First-principles data

Task: estimate the r²SCAN+rVV10 result for a surface Rh atom (bonded to 9 Rh, and to Mo of the adsorbate; 0.1 Å above the adsorbate-free surface's top heavy atom) beside intact adsorbed MoF6 on adsorbate-free Rh (111) facet (adsorption density 1.01 nm⁻²).
Answer: shortest Rh–Rh bond length 2.65 Å, longest Rh-Rh bond distance 2.74 Å and bond length between surface Rh and adsorbate Mo 2.28 Å